Computed values

Cd6S4SeTe (space group Cm) / DFT-PBEsol (remark: doubtful: the gap is so narrow that the bands may be inverted) / harmonic mean of the directional hole effective masses: 0.199 mₑ
C6Cl2N2S4 (space group P21/c), at 4 GPa / r2SCAN+D4 (remark: doubtful) / harmonic mean of the directional hole effective masses: 1.529 mₑ
GeS$_2$ (space group No. 14), keeping the SiS$_2$ lattice / DFT-r2SCAN (remark: doubtful) / harmonic mean of the directional hole effective masses: 1.336 mₑ
Cd5Hg3S8 (space group P3m1) / MS1 / harmonic mean of the directional hole effective masses: 0.282 mₑ
Li$_2$BeSnSe$_4$ (space group No. 82), pressure: 1.5 GPa / DFT (LDA) / harmonic mean of the directional hole effective masses: 0.470 mₑ
Pb$_3$ZnSTe$_3$ (space group No. 160) / DFT-r2SCAN / harmonic mean of the directional hole effective masses: 0.688 mₑ / median optical transition energy: 3.963 eV
C4H8Cl2N8Zn (space group P21/c), at 1.5 GPa / rVV10 / harmonic mean of the directional hole effective masses: 7.178 mₑ
cubic perovskite KMnCl$_3$, (111) biaxial strain, ε = -1% / DFT-PBEsol (remark: doubtful) / harmonic mean of the directional hole effective masses: 0.975 mₑ